Calculated properties

ordered Hf0.5Zr0.25Ti0.25O2 (space group P-42m, No. 111), under biaxial strain of -0.5% in the (001) plane / GGA-PBEsol / average volume per atom 10.5 Å^3/atom
CuRuP (space group F-43m, No. 216) / RPA@r2SCAN / formation energy from the elements -0.17 eV per atom
TiW2S5Te (space group Cm, No. 8) / rev-vdW-DF2 / theoretical direct gap Eg,dir 0.273 eV
PNO (space group I212121) / HSE / polycrystalline transverse sound velocity 4.705 km/s / Debye temperature from elastic constants 657.2 K
In6AgCuNi4 (space group P2/m, No. 10), uniaxial strain ε = +2.4% along [100] / r²SCAN / distance from In to its farthest first-shell neighbor 3.234 Å / ⟨ε⊥⟩ -0.721 %
Co4Sc3LaGe2Si2 (space group I4mm, No. 107) / SevenNet-0 (machine-learned potential) / average volume per atom 17.2 Å^3/atom
FeP2S4 (space group C2/m, No. 12) / GGA-PBEsol / volumetric mass density 3.674 g/cc / ⟨dNN⟩ 2.203 Å / unit-cell parameter a 13.04 Å / lattice parameter b 3.286 Å / c 5.673 Å / cell angle beta (conventional cell) 113.8 deg
CuFeAg2P2O8 (space group P-4, No. 81), uniaxial strain ε = +1.5% along [001] / GGA-PBEsol / maximum spin magnetic moment on a single atom 3.538 μ_B / energy difference ΔE with respect to the unstrained lattice 0.074 meV/atom / longitudinal stress in uniaxial tension (+) or compression (−) 0.123 GPa
Fe2USi2 (space group I4/mmm, No. 139), +2.25% biaxial strain in (001), no Poisson relaxation / TM / DOS within ~0.2 eV of EF 0.762 states/eV per atom / spin polarization near the Fermi level 36.15 % / maximum spin magnetic moment on a single atom 1.731 μ_B / energy difference ΔE with respect to the unstrained lattice 10.87 meV/atom / average in-plane stress (σxx + σyy)/2 (tensile > 0) 7.122 GPa
VAu4 (space group C2/m), +3% biaxial strain in the (100) plane / r²SCAN (remark: doubtful: the cells may be in different spin or electronic states, so their differences needn't come from the stated change) / unit-cell parameter a 9.105 Å / c 6.267 Å / ⟨dNN⟩ 2.833 Å / minimum first-shell coordination distance d_min of V 2.846 Å / distance from V to its farthest first-shell neighbor 2.946 Å / perpendicular strain ε⊥ along the (100) normal -3.906 %
SnCuAg2 (space group Fm-3m, No. 225), under an applied pressure of 4 GPa / HSE / average volume per atom 17.0 Å^3/atom
ZnLiNaS2 (space group P3m1, No. 156), under biaxial strain of +0.75% in the (0001) plane / HSE / CBM effective mass 0.23 m0